First-principles data

C₃₂H₃₂N₂O₄S₄ (space group P1̄, triclinic) / r2SCAN+rVV10 / splitting of the top two valence bands 0.79 eV
Ba1 Mg2 Zn3 (space group Cmcm, orthorhombic) / r2SCAN meta-GGA / real dielectric function ε_1(633 nm) -11 / absorptive part ε_2 of the complex permittivity for 633 nm light 23
Au1 Si1 Sr1 Zn2 (space group Imm2, orthorhombic) / r2SCAN meta-GGA / average net Bader charge per Sr atom 1.39 e / average net Bader charge per Au atom -1.04 e / average net Bader charge per Zn atom -0.03 e / average net Bader charge per Si atom -0.30 e
H1 P1 Pa1 Ru1 (space group P4/nmm, tetragonal) / r2SCAN meta-GGA / d_NN(Pa–H) 2.31 Å / d_NN(Ru–P) 2.42 Å
HfIn (space group P2/m) / r2SCAN meta-GGA / interband contribution to ε_2 at 0.5 eV 53 / interband contribution to ε_2 at 0.75 eV 45 / interband contribution to ε_2 at 1 eV 32 / interband contribution to ε_2 at 1.25 eV 26 / interband contribution to ε_2 at 1.5 eV 22 / interband contribution to ε_2 at 2 eV 20
Li4 Np3 Se8 (space group R3̄m, rhombohedral) / r2SCAN+rVV10 / m_e* in the ab plane 17 m_0
Cl6 Er1 K1 Rb2 (space group P2₁/c, monoclinic) / r2SCAN+rVV10 / volume 31.4 Å3/atom
Ba1 Ni1 Si1 (space group P4/nmm, tetragonal) / r2SCAN+rVV10 / unscreened Drude ħω_p 3.75 eV / minimum unscreened ħω_p over polarizations 1.90 eV / lowest-energy plasmon 10.48 eV / localized surface plasmon resonance quality factor −ε_1/ε_2 at 633 nm 0.12 / solar-weighted absorptance of an optically thick sample 49 % / visible light transmittance of a 10 nm film 47 %
Ag1 Ba1 Np1 O5 (space group C2/c, monoclinic) / r2SCAN meta-GGA / ΔH_f -2.41 eV atom⁻¹
Al1 Au3 Ga1 (space group Pmmn, orthorhombic) / r2SCAN meta-GGA / average net Bader charge per Au atom -0.88 e / average net Bader charge per Ga atom 0.63 e / average net Bader charge per Al atom 2.02 e
Au2 La1 Rh1 (space group I4/mmm, tetragonal) / r2SCAN meta-GGA / intraband plasma frequency 3.67 eV / Fermi velocity v_F (rms) 7.29 ×10⁵ m/s / resistivity–mean free path product (ρλ) 27.2 ×10⁻¹⁶ Ω m² / ħω_p,min 3.66 eV / highest plasma frequency ω_p in any direction 3.69 eV / resistivity–mean free path product along the best axis 27.2 ×10⁻¹⁶ Ω m²
F5 Fe6 O7 (space group P1, triclinic) / r2SCAN+U shifted to the HSE06 gap / n (λ = 589 nm, E at 43° to a) 2.19 / refractive index at 589 nm for light polarized at 44° to b 2.82 / n(589 nm) at 6° from c 3.10
N8 Na4 Pd1 U3 (space group C2/m, monoclinic) / HSE06 hybrid DFT / calculated energy gap including spin-orbit interaction 1.83 eV
NiAu2F8 (space group C2) / r2SCAN+U+rVV10 / hole effective mass along the c axis 3.9 m_0 / effective mass of holes in the b direction 18 m_0 / hole effective mass perpendicular to the bc plane 46 m_0
LiNiPdO4 (space group Imma) / r2SCAN+U / mean Bader atomic volume of lithium 3.2 Å³ / mean Bader atomic volume of nickel 7.6 Å³ / mean Bader atomic volume of palladium 10.8 Å³ / mean Bader atomic volume of oxygen 12.5 Å³
Mg1 Rh3 Zn2 (space group P4/mmm, tetragonal) / r2SCAN meta-GGA / Zn quadrupolar coupling constant C_Q (absolute value) 0.417 MHz / Zn NQR frequency ν_NQR (highest line) 0.125 MHz
In1 Ru5 Sc4 (space group P4/mmm, tetragonal) / r2SCAN meta-GGA / unscreened Drude ħω_p 5.73 eV / minimum unscreened ħω_p over polarizations 3.90 eV / lowest-energy plasmon 11.70 eV / solar-weighted absorptance of an optically thick sample 40 % / visible light transmittance of a 10 nm film 38 % / hyperbolic window width 0.00 eV
Mg4 N4 Ti1 (space group P1̄, triclinic) / r2SCAN meta-GGA / ∂E_g/∂p 14.3 meV/GPa / calculated volumetric deformation potential of the energy gap -1.90 eV / calculated logarithmic volume derivative of the minimum direct bandgap -2.72 eV / bulk modulus 132 GPa
Ga1 Mo1 Pd6 (space group P4/mmm, tetragonal) / r2SCAN meta-GGA / ΔH_f -0.25 eV atom⁻¹
Cu2 Hf3 Zn9 (space group Immm, orthorhombic) / r2SCAN meta-GGA / interband contribution to ε_2 at 0.5 eV 87 / interband contribution to ε_2 at 0.75 eV 49 / interband contribution to ε_2 at 1 eV 36 / interband contribution to ε_2 at 1.25 eV 31 / interband contribution to ε_2 at 1.5 eV 22 / interband contribution to ε_2 at 2 eV 15
La6CoBr10 (space group P-1) / r2SCAN+rVV10 / m_h* at 11° from [110] 9.1 m_0 / m_h* at 13° from [11̄0] 11 m_0 / hole effective mass at 13° from the c* axis 20 m_0
Hf4Ir3Pd (space group Pm) / r2SCAN meta-GGA / elastic stiffness C46 -0.3 GPa
Ga2 Mg2 S3 Te2 (space group P3̄m1, trigonal) / r2SCAN+rVV10 / elastic stiffness C11 96.5 GPa / elastic stiffness C12 32.2 GPa / elastic stiffness C13 12.1 GPa / elastic stiffness C33 50.9 GPa / elastic stiffness C44 14.5 GPa / elastic stiffness C14 2.7 GPa
Ca2GaGe (space group Amm2) / r2SCAN meta-GGA (remark: metallic, and in good metals electrons carry most of the heat) / κ_el at 300 K from the Wiedemann–Franz relation 20 W/mK / B/G 1.25 / longitudinal wave velocity 5.19 km/s / transverse acoustic velocity 3.23 km/s / mean sound speed 3.56 km/s / Debye temperature (Θ_D) 361 K / theoretical minimum κ_L 0.75 W/mK